Formula	System	Method	Remark	¹⁷O quadrupole coupling constant (C_Q) [MHz]	Asymmetry parameter of the nuclear quadrupole interaction
amorphous indium-gallium oxide (2:1 In:Ga)	O atom (of a hydroxyl; neighbours In at 2.10 Å (which has 6 O), In at 2.12 Å (6 O); H at 0.982 Å; 0.98 Å from the defect) at interstitial H (charge +1; as a hydroxyl; nearest metals In at 2.5 Å, In at 2.5 Å, In at 2.6 Å, In at 2.9 Å and Ga at 3.0 Å)	HSE06 on r2SCAN geometries	such values missed their lab check; a learned potential made the glass; the sign means little, as η is near 1	-4.91	0.90